Relaxed structures from a DFT study of the reaction Si-O + CH3OH → Si-OCH3 + H-O of one molecule with one Si-O bond in amorphous Zn2SiO4

They can include metastable forms, forms that only their symmetry keeps from distorting, and reference structures, such as a clean host or a free molecule. Many lattices were held, and may come from another functional. Learned potentials proposed many of the starting structures, and made any amorphous part.

A cell of the film after the gas was taken out (64 O, 16 Si and 32 Zn atoms), relaxed in r2SCAN+rVV10:
112
Lattice="11.0656 0.1353 -0.1049 0.1391 10.9908 -0.0523 -0.1065 -0.0518 11.2857" pbc="T T T"
Zn 10.483 3.244 -0.08
Si 0.968 6.1 -0.03
Zn 9.091 7.837 -0.049
O 0.836 1.774 0.072
Zn 4.745 1.983 0.088
O 11.036 7.489 0.151
O 2.516 6.517 0.299
Zn 0.856 9.24 0.44
O 10.193 10.298 0.389
O 4.625 7.976 0.453
O 7.66 6.634 0.576
O 0.531 4.679 0.655
O 6.489 2.228 0.785
O 8.765 3.672 0.82
O 8.021 9.202 1.111
Zn 6.47 8.078 1.244
O 3.437 1.501 1.377
Zn 1.959 2.853 1.48
Si 9.226 10.1 1.717
Zn 7.829 5.117 1.795
Zn 3.504 8.229 2.087
O 1.78 9.108 2.126
O 8.553 0.566 2.246
O 3.068 4.373 2.445
Zn 10.876 4.816 2.418
Zn 6.971 1.635 2.58
O 4.814 10.442 2.59
Si 3.885 0.866 2.826
O 6.252 5.02 2.813
O 0.682 2.986 2.907
O 1.034 6.165 2.914
O 10.098 9.429 2.92
O 5.616 8.17 3.02
O 9.262 5.528 3.058
Zn 4.799 3.919 3.213
O 5.028 1.897 3.398
Si 2.47 5.564 3.421
Zn 0.407 7.934 3.352
Zn 1.131 10.473 3.415
O 3.466 6.852 3.518
O 2.667 0.586 3.827
Si 5.601 9.605 3.799
Zn 6.205 6.527 3.955
Zn 8.987 0.66 4.148
O 10.892 1.009 4.097
O 7.017 10.257 4.104
O 7.973 7.488 4.237
O 7.586 2.157 4.336
Si 0.412 2.37 4.402
Si 8.974 6.255 4.477
O 1.149 9.065 4.843
O 10.459 3.614 4.941
O 2.247 4.983 4.921
O 10.408 6.759 5.114
Zn 8.107 9.132 5.24
O 4.736 9.431 5.2
Zn 5.816 2.097 5.309
Zn 8.591 3.39 5.347
O 4.861 3.804 5.261
Zn 3.881 7.619 5.302
O 1.589 2.283 5.503
O 8.224 5.262 5.533
Zn 0.45 5.053 5.61
O 5.364 6.393 5.738
Zn 2.569 0.654 5.849
O 9.017 10.856 5.88
Zn 2.756 3.583 6.331
Si 5.162 4.936 6.408
Si 1.518 8.883 6.391
O 6.303 0.744 6.577
O 2.402 7.518 6.552
Si 7.884 0.768 6.926
O 3.697 1.879 7.028
O 8.499 2.286 7.019
Zn 10.106 7.378 6.99
O 8.44 8.342 7.025
O 2.352 10.149 6.974
Zn 5.356 10.178 7.089
O 6.325 4.358 7.385
O 1.17 4.67 7.418
O 0.228 8.707 7.402
O 3.876 4.904 7.46
Zn 7.946 5.38 7.49
Zn 10.103 10.257 7.691
O 9.854 5.707 7.882
Zn 2.581 6.26 8.019
O 6.122 8.911 8.211
O 8.348 11.018 8.267
Si 7.551 8.268 8.431
Si 3.585 1.407 8.574
Si 0.059 4.78 8.604
Zn 9.448 2.163 8.679
O 4.317 10.899 8.689
O 7.361 6.676 8.779
Zn 5.172 4.111 9.029
Zn 2.997 9.528 9.006
O 10.671 0.613 9.085
O 2.039 1.47 9.071
O 10.57 3.611 9.251
O 3.172 7.632 9.351
O 4.395 2.424 9.583
O 0.897 5.757 9.629
O 8.556 8.815 9.631
Si 0.977 0.734 10.066
O 6.891 3.916 10.127
Zn 8.909 10.745 10.176
O 4.68 5.65 10.288
O 8.47 1.742 10.379
Zn 6.656 5.868 10.363
O 1.722 10.237 10.368
Si 3.753 6.913 10.71
Si 7.57 2.854 11.137

A cell of the film with the gas or its products, at a minimum along the reaction's path (1 C, 4 H, 65 O, 16 Si and 32 Zn atoms), relaxed in r2SCAN+rVV10:
118
Lattice="10.739 0.0169 0.0039 0.0152 11.0686 -0.0798 0.0043 -0.0804 10.8331" pbc="T T T"
O 0.834 0.778 0.138
Si 3.393 3.916 0.067
Si 2.891 6.939 0.248
O 3.479 0.144 0.302
O 10.303 8.885 0.314
O 3.624 5.504 0.375
Zn 6.014 8.315 0.362
O 9.437 2.883 0.539
Zn 0.656 2.668 0.65
O 8.267 7.118 0.642
O 6.554 1.444 0.779
Si 7.464 0.102 0.856
O 10.666 6.308 1.089
Zn 3.091 9.378 1.145
Si 9.72 7.662 1.207
Zn 10.516 10.623 1.186
O 6.528 9.943 1.263
O 3.751 3.249 1.518
O 6.587 4.311 1.528
Zn 4.424 1.301 1.614
O 2.36 7.526 1.662
O 8.736 0.197 1.925
Zn 8.186 3.227 2.001
Zn 7.423 5.993 2.034
O 5.73 7.328 1.955
O 0.933 3.922 2.114
Si 0.013 5.244 2.336
Zn 4.925 4.494 2.506
H 0.427 1.463 2.573
O 9.179 4.901 2.734
O 9.603 8.17 2.746
O 1.235 10.212 2.657
O 2.739 1.35 2.839
O 3.811 10.004 2.786
Zn 5.789 9.94 3.088
O 5.547 0.883 3.212
Si 2.587 10.921 3.319
Zn 2.154 3.085 3.431
Zn 2.397 6.699 3.514
Si 5.372 7.071 3.515
C 10.668 1.474 3.553
H 9.902 2.24 3.57
O 0.597 6.007 3.639
O 4.168 5.959 3.567
H 10.289 0.464 3.688
O 7.722 2.35 3.664
Zn 0.393 8.847 3.813
Zn 8.287 0.322 3.875
O 6.798 6.394 3.98
Si 6.152 2.088 4.075
O 5.171 3.36 4.081
Zn 8.428 8.247 4.338
O 5.049 8.373 4.387
O 7.305 9.825 4.364
O 0.832 1.752 4.585
Zn 9.624 5.377 4.68
O 1.914 8.172 4.777
H 1.35 0.974 4.88
O 2.653 10.906 4.968
O 2.26 4.085 5.115
O 9.926 9.551 5.184
O 10.335 3.745 5.298
Zn 4.184 9.666 5.421
O 6.379 1.604 5.601
Zn 4.086 3.662 5.633
O 8.915 6.852 5.559
O 9.05 0.903 5.682
Zn 8.67 2.756 5.751
Zn 7.085 5.925 5.864
Si 0.95 4.01 6.162
Zn 6.915 9.559 6.281
Si 9.687 10.656 6.329
O 7.739 4.215 6.4
O 3.047 6.619 6.388
Si 2.113 7.941 6.363
O 5.117 4.946 6.741
O 5.333 10.649 6.734
O 4.067 1.986 6.772
O 6.595 7.713 6.797
Si 5.486 1.202 6.893
Zn 2.236 10.979 6.929
O 0.589 5.344 7.035
O 3.094 9.144 7.021
Zn 10.06 6.904 7.06
O 1.356 2.852 7.229
O 0.297 10.98 7.154
O 0.85 8.057 7.318
O 8.478 10.224 7.41
Si 3.919 5.779 7.455
Zn 6.688 3.983 7.958
Zn 0.403 1.578 8.219
O 6.341 1.742 8.153
Zn 3.153 2.771 8.347
O 3.017 4.772 8.279
Si 6.237 7.286 8.311
O 4.602 6.979 8.37
Zn 7.911 0.818 8.672
O 6.958 5.922 8.736
O 2.342 0.915 8.773
O 9.435 2.065 8.804
O 9.482 7.564 8.819
Zn 3.446 8.615 8.891
Zn 1.142 5.077 8.979
Zn 8.443 9.108 9.201
O 6.525 8.499 9.343
Zn 0.522 8.244 9.38
O 9.995 4.639 9.514
O 7.587 3.638 9.682
Zn 8.623 6.051 9.724
O 1.92 9.618 9.717
Si 9.145 3.295 9.84
O 1.841 6.804 9.838
O 4.485 3.208 9.867
Si 2.166 0.109 10.196
O 8.164 10.765 10.152
O 1.914 3.505 10.304
O 4.006 8.061 10.685
Zn 6.159 3.056 10.794

A cell of the film with the gas or its products, at a minimum along the reaction's path (1 C, 4 H, 65 O, 16 Si and 32 Zn atoms), relaxed in r2SCAN+rVV10:
118
Lattice="10.739 0.0169 0.0039 0.0152 11.0686 -0.0798 0.0043 -0.0804 10.8331" pbc="T T T"
Si 3.374 3.949 0.011
O 0.818 0.802 0.085
O 3.474 0.203 0.206
Si 2.876 6.965 0.208
O 3.621 5.534 0.315
Zn 5.989 8.384 0.292
O 10.326 8.847 0.295
O 9.458 2.962 0.467
Zn 0.651 2.704 0.601
O 8.256 7.114 0.599
O 6.881 1.617 0.732
Si 7.511 0.131 0.775
O 10.637 6.276 1.1
Zn 3.043 9.409 1.094
O 6.433 10.071 1.128
Zn 10.561 10.582 1.143
Si 9.709 7.641 1.185
O 3.72 3.274 1.456
O 6.527 4.337 1.474
Zn 4.239 1.327 1.599
O 2.34 7.541 1.624
O 8.755 0.078 1.858
Zn 8.083 3.139 1.86
O 5.71 7.388 1.874
Zn 7.402 5.982 1.982
O 0.915 3.921 2.098
H 0.403 1.445 2.379
Si 10.702 5.233 2.355
Zn 4.876 4.515 2.465
O 9.132 4.844 2.738
O 9.568 8.153 2.72
O 3.75 10.101 2.69
O 1.187 10.239 2.69
O 2.671 1.39 2.825
O 5.526 0.954 3.027
Zn 5.716 9.992 2.983
C 10.585 1.481 3.319
H 9.831 2.264 3.284
Si 2.531 10.97 3.35
H 10.173 0.484 3.442
Si 5.323 7.122 3.421
Zn 2.073 3.089 3.452
O 4.128 5.998 3.489
Zn 2.329 6.718 3.482
O 7.696 2.34 3.612
O 0.55 5.952 3.669
Zn 8.257 0.286 3.778
Zn 0.323 8.871 3.803
O 6.756 6.461 3.907
Si 6.113 2.096 3.978
O 5.152 3.382 4.042
Zn 8.343 8.189 4.272
O 4.971 8.421 4.277
O 7.245 9.819 4.266
O 0.74 1.672 4.378
Zn 9.521 5.238 4.699
O 1.858 8.193 4.743
H 0.221 2.281 4.982
O 2.788 10.911 4.957
O 2.233 4.077 5.129
O 9.843 9.491 5.189
O 10.352 3.622 5.374
O 6.313 1.527 5.485
O 8.86 6.792 5.505
Zn 4.224 9.653 5.451
O 9.055 0.895 5.551
Zn 4.078 3.676 5.6
Zn 8.514 2.691 5.667
Zn 6.984 5.959 5.794
Si 0.962 4.058 6.211
Zn 6.912 9.62 6.197
O 7.707 4.23 6.252
O 3.027 6.658 6.337
Si 2.088 7.982 6.326
Si 9.658 10.667 6.264
O 4.064 2.018 6.737
O 5.108 4.999 6.666
O 6.523 7.782 6.703
Zn 2.161 0.016 6.849
Si 5.473 1.219 6.843
O 5.338 10.666 6.782
O 0.551 5.399 7.002
Zn 10.019 6.979 6.973
O 3.058 9.179 6.996
O 0.254 11.012 7.097
O 1.338 2.873 7.251
O 0.826 8.083 7.286
O 8.434 10.293 7.345
Si 3.902 5.815 7.396
Zn 6.725 4.024 7.876
O 6.375 1.831 8.041
Zn 0.37 1.574 8.225
O 2.996 4.793 8.2
Si 6.212 7.332 8.223
Zn 3.133 2.78 8.306
O 4.586 6.999 8.327
Zn 7.895 0.866 8.636
O 6.98 5.974 8.583
O 2.302 0.914 8.695
O 9.399 2.13 8.734
O 9.459 7.608 8.753
Zn 3.427 8.663 8.845
Zn 1.126 5.125 8.958
Zn 8.418 9.137 9.101
Zn 0.501 8.257 9.336
O 6.507 8.523 9.274
O 9.976 4.702 9.43
O 7.572 3.727 9.633
Zn 8.596 6.101 9.66
O 1.895 9.63 9.72
O 4.457 3.222 9.809
Si 9.132 3.362 9.779
O 1.818 6.821 9.805
Si 2.145 0.133 10.129
O 8.18 10.769 10.065
O 1.895 3.546 10.249
O 3.975 8.098 10.635
Zn 6.124 3.085 10.721

A cell of the film after the reaction (1 C, 4 H, 65 O, 16 Si and 32 Zn atoms), relaxed in r2SCAN+rVV10:
118
Lattice="10.739 0.0169 0.0039 0.0152 11.0686 -0.0798 0.0043 -0.0804 10.8331" pbc="T T T"
O 0.785 0.787 0.067
Si 2.858 7.016 0.31
Zn 5.885 8.296 0.344
O 10.363 8.911 0.335
O 3.586 5.568 0.389
O 3.339 0.005 0.48
O 9.47 2.866 0.52
O 6.347 1.347 0.634
Zn 0.711 2.716 0.593
O 8.331 7.13 0.64
Si 7.309 0.054 0.809
O 10.728 6.347 1.13
Zn 10.39 10.699 1.115
Si 9.764 7.69 1.222
O 3.964 3.225 1.262
O 6.386 9.901 1.272
O 6.655 4.269 1.524
Zn 4.428 1.275 1.624
Zn 2.93 9.462 1.602
O 2.373 7.564 1.768
O 8.586 0.19 1.855
O 5.737 7.169 1.869
Zn 8.276 3.251 2.008
Zn 7.459 5.971 1.986
O 0.963 3.952 2.087
H 0.179 1.536 2.33
Zn 4.928 4.456 2.431
Si 0.05 5.272 2.362
O 1.224 10.333 2.643
O 9.222 4.916 2.751
O 9.643 8.203 2.76
O 2.913 1.579 2.91
Zn 5.727 9.955 3.125
O 5.677 0.878 3.18
O 3.589 10.241 3.271
H 10.087 0.454 3.404
C 10.608 1.413 3.385
Si 5.394 7.004 3.448
Zn 1.944 3.111 3.54
Si 2.276 0.268 3.646
O 4.183 5.896 3.561
Zn 2.423 6.68 3.592
H 9.973 2.244 3.664
O 7.801 2.37 3.656
O 0.638 5.967 3.7
Zn 8.247 0.299 3.848
Zn 0.396 8.967 3.813
Si 6.23 2.108 4.041
O 5.249 3.374 4.026
O 6.822 6.379 3.961
O 0.945 1.298 4.245
O 5.036 8.354 4.229
Zn 8.445 8.189 4.34
O 7.325 9.772 4.337
Zn 9.662 5.264 4.733
O 1.941 8.263 4.763
O 2.255 4.05 5.187
Zn 4.082 9.687 5.247
O 10.412 3.592 5.268
O 9.943 9.465 5.277
O 2.69 0.184 5.404
Zn 4.135 3.734 5.521
O 8.925 6.772 5.542
O 9.097 0.866 5.639
O 6.447 1.637 5.578
H 3.126 1.031 5.735
Zn 8.669 2.706 5.787
Zn 7.092 5.877 5.846
Si 0.946 3.953 6.223
Zn 6.845 9.518 6.227
O 3.071 6.587 6.273
Si 2.153 7.918 6.33
O 7.76 4.183 6.443
Si 9.642 10.625 6.352
O 4.09 2.017 6.639
O 5.296 10.658 6.588
O 5.117 4.943 6.726
Si 5.499 1.193 6.818
O 6.556 7.672 6.774
O 0.5 5.284 7.044
Zn 10.061 6.929 7.033
O 3.165 9.079 6.987
O 1.348 2.784 7.267
O 0.908 7.992 7.31
Zn 2.058 10.68 7.253
O 0.167 10.915 7.322
Si 3.893 5.767 7.405
O 8.37 10.229 7.376
Zn 6.633 3.967 7.984
O 6.284 1.71 8.126
O 2.92 4.797 8.182
Zn 0.404 1.548 8.299
Zn 3.165 2.773 8.264
Si 6.195 7.257 8.292
O 4.554 6.943 8.365
Zn 7.868 0.83 8.677
O 6.945 5.917 8.739
O 2.442 0.945 8.848
O 9.406 2.072 8.784
O 9.472 7.601 8.79
Zn 3.448 8.582 8.928
Zn 1.115 5.119 9.008
Zn 8.352 9.098 9.123
O 6.444 8.478 9.325
Zn 0.495 8.267 9.382
O 9.975 4.652 9.537
O 1.876 9.684 9.475
O 4.572 3.445 9.638
O 7.567 3.61 9.689
Zn 8.619 6.078 9.707
Si 9.127 3.295 9.835
O 1.803 6.847 9.898
O 8.057 10.716 10.125
Si 2.159 0.077 10.226
O 1.967 3.538 10.253
Zn 6.115 3.048 10.8
Si 3.476 3.922 10.755
O 3.916 8.162 10.757

A cell of the film after the gas was taken out (64 O, 16 Si and 32 Zn atoms), relaxed in r2SCAN+rVV10:
112
Lattice="10.739 0.0169 0.0039 0.0152 11.0686 -0.0798 0.0043 -0.0804 10.8331" pbc="T T T"
Si 3.35 3.89 0.125
O 0.869 0.764 0.164
Si 2.94 6.946 0.29
Zn 6.166 8.341 0.318
O 3.489 0.188 0.383
O 3.624 5.481 0.445
O 10.355 8.883 0.362
O 9.471 2.963 0.494
O 8.234 7.17 0.571
Zn 0.656 2.655 0.716
Si 7.571 0.15 0.831
O 6.931 1.621 0.817
O 10.587 6.332 1.144
Si 9.667 7.697 1.221
Zn 3.295 9.394 1.243
O 6.515 10.058 1.207
Zn 10.64 10.589 1.262
O 6.546 4.309 1.497
O 3.656 3.214 1.583
O 2.418 7.579 1.694
O 8.853 0.124 1.875
Zn 8.116 3.112 1.896
O 5.773 7.304 1.858
Zn 3.895 1.3 1.982
Zn 7.41 5.959 1.992
O 0.769 3.969 2.14
Si 10.62 5.316 2.416
Zn 4.885 4.473 2.501
O 9.061 4.925 2.824
O 9.475 8.151 2.769
O 3.378 10.352 2.85
O 2.079 1.502 3.066
Zn 5.892 10.09 3.062
O 0.694 10.341 3.083
O 5.432 0.949 3.2
Si 5.346 7.17 3.413
O 4.186 6.019 3.537
Zn 2.365 6.664 3.502
Si 2.071 -0.014 3.647
O 7.849 2.186 3.599
Zn 1.458 3.144 3.725
O 0.54 6.041 3.7
Zn 8.653 0.145 3.769
Si 6.266 2.059 4.029
O 6.756 6.562 4.005
Zn 0.245 8.623 3.979
O 5.404 3.421 4.08
O 4.955 8.604 4.061
O 7.419 9.83 4.308
Zn 8.268 8.051 4.353
O 1.957 8.161 4.791
Zn 9.46 5.045 4.857
O 10.606 3.45 5.132
O 2.316 4.082 5.203
O 2.465 10.984 5.151
Zn 4.076 9.8 5.284
O 9.472 0.722 5.445
Zn 8.775 2.501 5.544
Zn 4.158 3.67 5.514
O 9.909 9.177 5.537
O 6.517 1.553 5.558
O 8.862 6.673 5.582
Zn 7.008 5.866 5.846
O 7.943 4.083 6.148
Si 1.019 3.942 6.238
Zn 6.88 9.664 6.189
O 3.226 6.587 6.312
Si 2.253 7.882 6.358
Si 9.738 10.528 6.385
O 5.287 10.715 6.636
O 4.165 2.095 6.715
O 5.251 4.914 6.705
O 6.465 7.831 6.662
Si 5.534 1.248 6.831
Zn 10.108 7.054 6.937
O 0.474 5.246 7.005
O 3.195 9.106 7.01
Zn 2.151 10.87 7.044
O 1.382 2.769 7.285
O 8.376 10.388 7.348
Si 4.025 5.727 7.425
O 1.046 7.87 7.387
O 0.223 10.843 7.396
Zn 6.929 3.939 7.799
O 6.385 1.804 8.095
O 3.039 4.749 8.189
Si 6.29 7.322 8.181
Zn 0.416 1.526 8.322
Zn 3.213 2.741 8.33
O 7.174 5.994 8.396
O 4.691 6.889 8.402
Zn 7.939 0.905 8.693
O 9.554 7.703 8.742
O 2.392 0.899 8.806
O 9.445 2.168 8.761
Zn 3.489 8.559 8.895
Zn 1.171 5.102 8.971
Zn 8.459 9.189 9.09
O 6.578 8.482 9.273
Zn 0.575 8.252 9.428
O 10.004 4.737 9.49
O 7.587 3.731 9.637
Zn 8.684 6.175 9.623
O 1.99 9.614 9.714
Si 9.159 3.392 9.817
O 4.432 3.181 9.914
O 1.887 6.791 9.885
O 8.19 10.78 10.105
Si 2.212 0.095 10.232
O 1.875 3.538 10.333
Zn 6.139 3.038 10.739
O 4.062 8.068 10.71

A cell of the film with the gas or its products, at a minimum along the reaction's path (1 C, 4 H, 65 O, 16 Si and 32 Zn atoms), relaxed in r2SCAN+rVV10:
118
Lattice="10.7586 0.0829 0.1027 0.0851 10.853 0.1202 0.1073 0.1251 11.2043" pbc="T T T"
O 8.832 3.177 0.219
O 0.249 7.759 0.219
Zn 0.779 4.36 0.459
O 5.379 7.783 0.529
Zn 3.449 7.322 0.612
Zn 2.395 1.994 0.829
Zn 5.317 1.111 0.936
Zn 7.063 6.883 0.984
O 7.25 0.55 1.104
O 4.403 4.792 1.222
Si 8.336 10.11 1.224
O 2.095 6.079 1.321
O 1.884 0.246 1.512
Si 3.031 9.883 1.547
Si 9.098 3.379 1.778
O 2.049 3.625 1.935
O 7.611 8.814 1.927
O 4.537 10.37 1.919
O 10.051 4.702 1.973
Si 3.042 4.956 2.097
Zn 0.863 7.533 2.095
Zn 5.944 3.968 2.207
Zn 5.656 8.879 2.216
O 2.577 8.577 2.447
O 9.47 10.455 2.35
Zn 0.305 0.387 2.549
O 6.734 5.774 2.511
O 5.01 2.194 2.592
O 10.025 2.216 2.625
O 7.695 3.167 2.596
Zn 8.084 1.238 2.907
Zn 0.361 3.79 3.248
O 3.289 5.39 3.616
O 5.257 7.666 3.649
O 10.544 8.057 3.718
Zn 8.753 8.85 3.743
H 2.83 1.822 3.767
Si 6.433 6.565 3.911
Si 5.122 1.485 4.046
Zn 3.342 7.541 4.043
O 6.573 0.63 4.092
H 1.226 2.296 4.111
H 2.612 3.501 4.113
O 1.414 10.777 4.307
C 2.267 2.51 4.381
O 7.763 7.349 4.444
O 3.993 0.431 4.478
O 0.41 4.271 5.046
O 1.73 6.981 5.018
O 8.772 10.426 5.042
O 6.115 5.516 5.101
O 5.293 2.621 5.175
Si 0.304 7.709 5.16
Si 2.763 10.462 5.204
O 3.414 9.009 5.337
Zn 2.142 5.155 5.364
Zn 10.561 0.156 5.578
O 8.674 4.081 5.712
Si 7.364 10.946 5.663
O 2.393 2.377 5.767
Zn 8.334 6.061 5.819
Zn 6.932 3.352 5.886
O 0.322 9.078 6.04
O 10.09 6.82 6.113
H 2.123 1.461 6.172
O 10.222 1.972 6.222
Si 10.168 3.612 6.213
O 7.438 1.387 6.534
O 6.373 9.966 6.457
O 2.272 0.119 6.575
Zn 4.889 5.687 6.57
Zn 4.148 2.832 6.749
O 3.338 4.565 6.67
Zn 4.697 9.019 6.793
O 5.941 4.219 7.44
O 4.114 7.259 7.386
O 10.571 4.24 7.674
O 7.923 5.979 7.745
Zn 8.991 1.448 7.774
Zn 10.706 6.175 7.817
Zn 0.178 9.014 7.947
Zn 5.931 0.377 8.007
O 4.688 1.86 8.349
Zn 2.243 4.123 8.288
O 1.821 6.027 8.256
O 9.377 10.24 8.291
Zn 2.849 0.134 8.445
O 1.885 2.243 8.452
Si 7.054 4.774 8.47
Si 2.895 7.21 8.497
O 2.006 8.587 8.623
O 4.582 9.938 8.595
O 8 3.522 8.834
O 10.05 7.596 9.07
Zn 7.798 7.201 9.223
O 7.373 0.66 9.319
O 10.028 1.956 9.298
O 7.154 8.956 9.38
Si 8.295 10.111 9.492
O 1.23 0.128 9.64
Si 0.833 1.709 9.559
Zn 9.758 3.932 9.589
O 3.673 3.905 9.741
O 6.47 5.611 9.749
Si 4.499 2.509 9.854
O 3.731 6.976 9.895
Zn 5.125 8.821 10.041
Zn 7.683 2.257 10.426
O 10.755 5.482 10.37
Zn 1.392 9.222 10.447
Zn 4.744 5.327 10.468
Si 10.173 6.996 10.601
O 3.801 1.389 10.827
O 5.852 2.768 10.754
O 1.001 2.619 10.924
O 9.045 9.976 10.95
O 8.64 6.891 11.062
O 3.16 9.348 11.254

A cell of the film with the gas or its products, at a minimum along the reaction's path (1 C, 4 H, 65 O, 16 Si and 32 Zn atoms), relaxed in r2SCAN+rVV10:
118
Lattice="10.7586 0.0829 0.1027 0.0851 10.853 0.1202 0.1073 0.1251 11.2043" pbc="T T T"
O 8.772 3.278 0.211
O 0.181 7.712 0.306
Zn 0.767 4.357 0.448
Zn 3.46 7.361 0.555
O 5.385 7.802 0.566
Zn 5.328 1.131 0.835
Zn 2.404 2.015 0.752
Zn 7.089 6.928 1.044
O 7.319 0.603 1.069
O 4.409 4.756 1.158
Si 8.376 10.136 1.233
O 2.161 6.147 1.352
Si 3.008 9.938 1.548
O 1.897 0.329 1.564
Si 9.07 3.463 1.768
O 4.557 10.393 1.756
O 2.037 3.662 1.852
O 7.603 8.858 1.925
O 10.069 4.748 1.984
Si 3.072 4.959 2.067
Zn 0.95 7.529 2.16
Zn 5.64 8.921 2.243
Zn 5.903 4.047 2.293
O 9.513 10.444 2.362
O 5.107 2.183 2.508
O 2.591 8.695 2.534
Zn 0.317 0.421 2.63
O 9.972 2.248 2.583
O 7.684 3.291 2.613
O 6.586 5.9 2.571
Zn 8.076 1.333 2.853
Zn 0.363 3.76 3.233
H 2.934 1.851 3.355
O 3.381 5.256 3.592
O 10.573 8.052 3.733
Zn 8.789 8.858 3.742
O 5.215 7.848 3.797
H 1.382 2.323 3.922
O 6.648 0.625 4.043
Si 5.174 1.452 3.958
Si 6.353 6.677 3.993
C 2.45 2.414 4.149
H 2.835 3.424 4.124
O 4.089 0.322 4.314
Zn 3.327 8.074 4.266
O 1.344 10.876 4.425
O 7.75 7.393 4.463
O 0.506 4.146 5.049
O 1.83 7.056 4.986
O 5.327 2.605 5.082
O 8.776 10.375 5.085
Zn 2.199 5.189 5.196
O 6.065 5.603 5.155
Si 0.352 7.703 5.165
Si 2.635 0.08 5.258
O 2.618 1.85 5.418
Si 7.368 10.94 5.644
O 8.7 4.078 5.653
O 3.214 9.377 5.672
Zn 10.569 10.985 5.75
Zn 6.943 3.342 5.849
Zn 8.364 6.061 5.773
O 10.183 6.714 6.05
O 0.283 9.036 6.077
Si 10.179 3.601 6.207
O 10.199 1.965 6.285
O 6.357 9.98 6.44
O 7.428 1.384 6.513
Zn 4.069 2.699 6.599
O 3.237 4.411 6.57
Zn 4.775 5.595 6.573
Zn 4.706 9.031 6.81
O 2.096 0.19 6.934
H 1.834 1.117 7.213
O 4.069 7.249 7.329
O 5.929 4.188 7.389
O 10.54 4.258 7.67
O 7.959 5.937 7.706
Zn 8.947 1.478 7.792
Zn 10.708 6.188 7.823
Zn 5.949 0.38 7.986
Zn 0.23 9.023 7.972
O 4.647 1.809 8.223
Zn 2.186 4.12 8.23
O 1.834 6.041 8.245
O 9.428 10.248 8.299
O 1.716 2.271 8.372
Si 7.046 4.745 8.409
Si 2.912 7.211 8.508
O 2.029 8.595 8.722
O 4.696 9.852 8.672
O 7.983 3.486 8.788
Zn 2.957 10.576 8.895
O 10.065 7.597 9.107
Zn 7.833 7.13 9.2
O 7.378 0.616 9.316
O 9.946 1.93 9.37
O 7.248 8.9 9.368
Si 8.344 10.095 9.489
Si 0.771 1.708 9.556
O 3.657 3.868 9.632
Zn 9.728 3.939 9.571
O 1.173 0.13 9.701
Si 4.454 2.453 9.722
O 6.455 5.587 9.679
O 3.794 6.951 9.869
Zn 5.318 8.717 10.038
Zn 7.699 2.246 10.42
Zn 4.746 5.248 10.427
O 10.759 5.472 10.361
O 5.813 2.674 10.625
Si 10.15 6.965 10.634
Zn 1.171 9.254 10.581
O 3.717 1.345 10.681
O 0.982 2.635 10.893
O 9.086 9.969 10.958
O 8.609 6.826 11.067
O 2.991 9.34 11.288

A cell of the film after the reaction (1 C, 4 H, 65 O, 16 Si and 32 Zn atoms), relaxed in r2SCAN+rVV10:
118
Lattice="10.7586 0.0829 0.1027 0.0851 10.853 0.1202 0.1073 0.1251 11.2043" pbc="T T T"
O 0.324 7.742 0.108
O 8.806 3.268 0.311
Zn 0.771 4.477 0.529
O 5.322 7.672 0.523
Zn 3.374 7.289 0.62
Zn 5.553 1.089 0.934
Zn 7.103 6.936 0.963
Zn 2.579 2.026 1.058
O 7.457 0.552 1.345
O 4.434 4.907 1.335
O 2.052 5.911 1.327
Si 8.429 10.043 1.286
Si 3.101 9.878 1.449
O 1.986 0.237 1.537
O 4.628 10.356 1.752
Si 9.16 3.335 1.867
O 7.591 8.779 1.907
Zn 0.853 7.468 1.984
Zn 6.104 4.065 2.143
O 10.199 4.58 2.112
Si 3.087 4.938 2.243
Zn 5.653 8.834 2.172
O 2.297 3.488 2.307
O 2.644 8.527 2.318
O 9.704 10.082 2.288
Zn 0.326 0.301 2.429
O 5.134 2.366 2.401
O 6.805 5.87 2.536
O 10.044 2.072 2.622
O 7.79 3.181 2.759
Zn 8.077 1.238 3.143
Zn 0.565 3.431 3.263
O 10.564 7.744 3.622
O 3.237 5.547 3.711
O 5.223 7.731 3.674
Zn 8.861 8.828 3.743
O 3.547 0.936 3.809
Si 4.961 1.709 3.857
Si 6.426 6.657 3.925
O 6.186 0.615 4.082
Zn 3.313 7.729 4.117
O 1.236 10.799 4.317
O 7.734 7.47 4.494
O 8.532 10.712 4.79
Si 2.753 10.825 4.897
O 5.132 2.792 5.042
O 0.52 4.025 5.026
O 6.084 5.595 5.089
Si 0.253 7.554 5.093
H 1.209 1.871 5.236
O 1.813 7.141 5.226
O 3.458 9.433 5.214
H 2.737 2.736 5.298
Zn 2.105 5.182 5.33
Si 7.012 0.15 5.474
O 8.615 4.226 5.59
Zn 10.428 10.965 5.629
Zn 6.936 3.369 5.747
Zn 8.307 6.165 5.816
C 2.064 2.091 5.859
O 10.502 8.99 5.918
O 10.218 6.48 5.997
O 9.846 2.032 6.108
Si 10.044 3.652 6.139
O 2.737 0.85 6.204
O 6.359 9.853 6.419
O 7.068 1.43 6.489
Zn 4.804 5.763 6.496
O 3.309 4.496 6.668
H 1.712 2.54 6.776
Zn 4.572 9.195 6.809
Zn 4.463 2.974 6.869
H 1.398 0.295 7.154
O 4.029 7.363 7.271
O 5.962 4.306 7.366
O 0.552 10.889 7.384
O 10.492 4.185 7.626
O 7.948 6.034 7.73
Zn 10.737 6.118 7.805
Zn 9.61 1.231 7.861
Zn 10.75 9.137 7.884
Zn 5.977 0.508 7.991
O 1.841 6.021 8.26
O 9.014 10.25 8.301
Zn 2.395 4.188 8.431
Si 7.054 4.84 8.437
Si 2.85 7.274 8.43
O 4.765 2.023 8.501
O 1.921 8.612 8.504
O 4.537 10.117 8.596
O 1.933 2.342 8.74
O 7.969 3.59 8.86
O 10.046 7.604 8.977
Zn 3.125 0.478 9.136
Zn 7.783 7.268 9.189
O 10.075 2.033 9.535
O 6.989 8.935 9.499
O 7.114 0.654 9.621
Zn 9.722 4.009 9.564
Si 8.073 10.146 9.596
O 6.452 5.696 9.688
O 3.716 7.086 9.824
Si 0.878 1.821 9.864
O 3.792 4.068 9.872
O 1.321 0.272 10.005
Si 4.634 2.693 10.002
Zn 5.027 8.816 10.014
O 10.751 5.492 10.333
Zn 1.388 9.245 10.291
Zn 7.775 2.318 10.404
Si 10.185 7.021 10.514
Zn 4.818 5.539 10.607
O 3.882 1.503 10.861
O 5.964 2.9 10.915
O 8.986 9.965 10.948
O 8.667 6.933 11.017
O 3.188 9.372 11.144
O 1.103 2.728 11.212
